DFT results

Sr3Au4Sn2 [C2/m] by DFT-r2SCAN → intensity reflection coefficient at 450 nm 52 %, intensity reflection coefficient at 550 nm 52 %, intensity reflection coefficient at 633 nm 53 %, intensity reflection coefficient at 650 nm 53 %
PdAg6Zn10 [P-31m] by DFT-r2SCAN → intensity reflection coefficient at 450 nm 69 %, intensity reflection coefficient at 550 nm 68 %, intensity reflection coefficient at 633 nm 76 %, intensity reflection coefficient at 650 nm 76 %
La8SbP3Te4 [R-3m] by r2SCAN+rVV10 → intensity reflection coefficient at 450 nm 28 %, intensity reflection coefficient at 550 nm 28 %, intensity reflection coefficient at 633 nm 23 %, intensity reflection coefficient at 650 nm 22 %
Y2AgZnAs2O2 [P-4m2] by DFT-r2SCAN → intensity reflection coefficient at 450 nm 26 %, intensity reflection coefficient at 550 nm 19 %, intensity reflection coefficient at 633 nm 12 %, intensity reflection coefficient at 650 nm 12 %
intermetallic Ti4MoRh3 [I4/mmm] by DFT-r2SCAN → intensity reflection coefficient at 450 nm 58 %, intensity reflection coefficient at 550 nm 60 %, intensity reflection coefficient at 633 nm 58 %, intensity reflection coefficient at 650 nm 58 %
copper aluminum germanide (Cu12Al3Ge) [P4/mmm] by DFT-r2SCAN → intensity reflection coefficient at 450 nm 49 %, intensity reflection coefficient at 550 nm 55 %, intensity reflection coefficient at 633 nm 80 %, intensity reflection coefficient at 650 nm 82 %
intermetallic RuCuGa2 [Cmme] by DFT-r2SCAN → intensity reflection coefficient at 450 nm 47 %, intensity reflection coefficient at 550 nm 45 %, intensity reflection coefficient at 633 nm 44 %, intensity reflection coefficient at 650 nm 44 %
calcium aluminum arsenide (CaAlAs) [Pnma] by DFT-r2SCAN → intensity reflection coefficient at 450 nm 43 %, intensity reflection coefficient at 550 nm 39 %, intensity reflection coefficient at 633 nm 38 %, intensity reflection coefficient at 650 nm 38 %
intermetallic Sc2Pt4GaSn [Amm2] by DFT-r2SCAN → intensity reflection coefficient at 450 nm 45 %, intensity reflection coefficient at 550 nm 48 %, intensity reflection coefficient at 633 nm 54 %, intensity reflection coefficient at 650 nm 54 %
strontium rhodium carbide (Sr3RhC4) [C2/m] by DFT-r2SCAN → intensity reflection coefficient at 450 nm 28 %, intensity reflection coefficient at 550 nm 29 %, intensity reflection coefficient at 633 nm 27 %, intensity reflection coefficient at 650 nm 27 %
barium platinum germanide (BaPtGe3) [I4mm] by DFT-r2SCAN → intensity reflection coefficient at 450 nm 52 %, intensity reflection coefficient at 550 nm 49 %, intensity reflection coefficient at 633 nm 50 %, intensity reflection coefficient at 650 nm 50 %
Ta3Rh4In [Pmma] by DFT-r2SCAN → intensity reflection coefficient at 450 nm 51 %, intensity reflection coefficient at 550 nm 54 %, intensity reflection coefficient at 633 nm 57 %, intensity reflection coefficient at 650 nm 57 %
intermetallic CaRhPdIn [F-43m] by DFT-r2SCAN → intensity reflection coefficient at 450 nm 53 %, intensity reflection coefficient at 550 nm 55 %, intensity reflection coefficient at 633 nm 54 %, intensity reflection coefficient at 650 nm 55 %
Zr4NbRh3 [P4/mmm] by DFT-r2SCAN → intensity reflection coefficient at 450 nm 45 %, intensity reflection coefficient at 550 nm 56 %, intensity reflection coefficient at 633 nm 62 %, intensity reflection coefficient at 650 nm 63 %
intermetallic LaZr2Zn [P4mm] by DFT-r2SCAN → intensity reflection coefficient at 450 nm 58 %, intensity reflection coefficient at 550 nm 61 %, intensity reflection coefficient at 633 nm 65 %, intensity reflection coefficient at 650 nm 65 %
TmPd2In [Fm-3m] by DFT-r2SCAN → intensity reflection coefficient at 450 nm 23 %, intensity reflection coefficient at 550 nm 56 %, intensity reflection coefficient at 633 nm 74 %, intensity reflection coefficient at 650 nm 76 %
copper tin telluride (Cu2SnTe4) [I-42m] by r2SCAN+rVV10 → intensity reflection coefficient at 450 nm 30 %, intensity reflection coefficient at 550 nm 22 %, intensity reflection coefficient at 633 nm 23 %, intensity reflection coefficient at 650 nm 25 %
yttrium silicide (Y8Si11) [Imm2] by DFT-r2SCAN → intensity reflection coefficient at 450 nm 45 %, intensity reflection coefficient at 550 nm 53 %, intensity reflection coefficient at 633 nm 57 %, intensity reflection coefficient at 650 nm 57 %
yttrium nickel silicide (YNi3Si) [P4mm] by DFT-r2SCAN → intensity reflection coefficient at 450 nm 57 %, intensity reflection coefficient at 550 nm 61 %, intensity reflection coefficient at 633 nm 63 %, intensity reflection coefficient at 650 nm 63 %
cubic LaMnO3 by r2SCAN+U → intensity reflection coefficient at 450 nm 6 %, intensity reflection coefficient at 550 nm 14 %, intensity reflection coefficient at 633 nm 21 %, intensity reflection coefficient at 650 nm 22 %
palladium titanium selenide (PdTi2Se6) [C2/m] by r2SCAN+rVV10 → intensity reflection coefficient at 450 nm 39 %, intensity reflection coefficient at 550 nm 38 %, intensity reflection coefficient at 633 nm 38 %, intensity reflection coefficient at 650 nm 38 %
intermetallic BaRh2Ga3 [Cmcm] by DFT-r2SCAN → intensity reflection coefficient at 450 nm 48 %, intensity reflection coefficient at 550 nm 53 %, intensity reflection coefficient at 633 nm 57 %, intensity reflection coefficient at 650 nm 57 %
YCu9Sn2 [P4/mbm] by DFT-r2SCAN → intensity reflection coefficient at 450 nm 62 %, intensity reflection coefficient at 550 nm 63 %, intensity reflection coefficient at 633 nm 65 %, intensity reflection coefficient at 650 nm 65 %
intermetallic LaYZn2Ga2 [P3m1] by DFT-r2SCAN → intensity reflection coefficient at 450 nm 49 %, intensity reflection coefficient at 550 nm 52 %, intensity reflection coefficient at 633 nm 56 %, intensity reflection coefficient at 650 nm 57 %
intermetallic Ba2InGa4Sn3 [P-4m2] by DFT-r2SCAN → intensity reflection coefficient at 450 nm 62 %, intensity reflection coefficient at 550 nm 62 %, intensity reflection coefficient at 633 nm 57 %, intensity reflection coefficient at 650 nm 56 %
intermetallic ScNb2Al4 [I4/mmm] by DFT-r2SCAN → intensity reflection coefficient at 450 nm 52 %, intensity reflection coefficient at 550 nm 50 %, intensity reflection coefficient at 633 nm 49 %, intensity reflection coefficient at 650 nm 49 %
ZrPdIn [P-62m] by DFT-r2SCAN → intensity reflection coefficient at 450 nm 50 %, intensity reflection coefficient at 550 nm 57 %, intensity reflection coefficient at 633 nm 58 %, intensity reflection coefficient at 650 nm 57 %
strontium nickel arsenide (SrNi4As2) [Cmmm] by DFT-r2SCAN → intensity reflection coefficient at 450 nm 44 %, intensity reflection coefficient at 550 nm 56 %, intensity reflection coefficient at 633 nm 56 %, intensity reflection coefficient at 650 nm 56 %
intermetallic Sr2RuGa2 [C2/m] by DFT-r2SCAN → intensity reflection coefficient at 450 nm 47 %, intensity reflection coefficient at 550 nm 51 %, intensity reflection coefficient at 633 nm 52 %, intensity reflection coefficient at 650 nm 52 %
DyZn2 [Imma] by DFT-r2SCAN → intensity reflection coefficient at 450 nm 43 %, intensity reflection coefficient at 550 nm 54 %, intensity reflection coefficient at 633 nm 57 %, intensity reflection coefficient at 650 nm 58 %
intermetallic TiVW2 [Immm] by DFT-r2SCAN → intensity reflection coefficient at 450 nm 52 %, intensity reflection coefficient at 550 nm 54 %, intensity reflection coefficient at 633 nm 56 %, intensity reflection coefficient at 650 nm 56 %
Mg5HfPd6 [Immm] by DFT-r2SCAN → intensity reflection coefficient at 450 nm 52 %, intensity reflection coefficient at 550 nm 61 %, intensity reflection coefficient at 633 nm 64 %, intensity reflection coefficient at 650 nm 67 %